DFT results

compound	case	functional	remark	result
amorphous oxide of Ga and Zn in the atomic ratio 5:1	Ga atom (bonded to 4 O; 3.31 Å from the defect) at an O vacancy with one H 2.9 Å away (charge -1; as H on metal; the missing O was bonded to 3 Ga; the metals nearest to the vacant site are Ga at 1.6 Å, Ga at 1.6 Å, Ga at 2.1 Å, Ga at 3.4 Å and Ga at 3.4 Å)	HSE06 on r2SCAN geometries	such values missed their lab check; a learned potential made the glass; metals trap two of the electrons	quadrupole coupling C_Q of ⁷¹Ga 11.7 MHz
amorphous oxide of In and Ga in the atomic ratio 1:5	Ga atom (bonded to 5 O at 1.85 to 2.30 Å), pristine structure from quench run 6	r²SCAN	such values missed their lab check; a learned potential made the glass; the sign means little, as η is near 1	quadrupole coupling C_Q of ⁷¹Ga -10.1 MHz; field-gradient asymmetry η 0.96
amorphous oxide of In and Ga in the atomic ratio 1:2	Ga atom (bonded to 5 O; 3.83 Å from the defect) at interstitial H (charge +1; as a hydroxyl; nearest metals Ga at 2.5 Å, In at 2.6 Å, Ga at 2.7 Å, Ga at 2.8 Å and In at 3.2 Å)	HSE06 on r2SCAN geometries	such values missed their lab check; a learned potential made the glass	quadrupole coupling C_Q of ⁷¹Ga -13.4 MHz
amorphous multicomponent oxide with In, Ga and Zn cations in a mole ratio of 1:4:1	Ga atom (bonded to 4 O; 3.74 Å from the defect) at an O vacancy (charge +2; the missing O was bonded to 3 Ga; nearest metals Ga at 1.6 Å, Ga at 2.3 Å, Ga at 3.0 Å, Ga at 3.2 Å and Ga at 3.3 Å)	r²SCAN	such values missed their lab check; a learned potential made the glass; includes a lasting rearrangement of the glass	quadrupole coupling C_Q of ⁷¹Ga 20.4 MHz; field-gradient asymmetry η 0.65
amorphous oxide of Ga and Zn in the atomic ratio 2:1	Ga atom (bonded to 4 O at 1.81 to 1.96 Å) (the higher in coupling of 2 such), pristine structure from quench run 4	HSE06 on r2SCAN geometries	such values missed their lab check; a learned potential made the glass	quadrupole coupling C_Q of ⁷¹Ga 26.5 MHz
amorphous Ga2O3	Ga atom (bonded to 5 O; 3.31 Å from the defect) at an O vacancy (charge +2; the missing O was bonded to 3 Ga; nearest metals Ga at 1.4 Å, Ga at 2.0 Å, Ga at 2.3 Å, Ga at 2.7 Å and Ga at 3.3 Å)	r²SCAN	such values missed their lab check; a learned potential made the glass	quadrupole coupling C_Q of ⁷¹Ga -18.3 MHz; field-gradient asymmetry η 0.69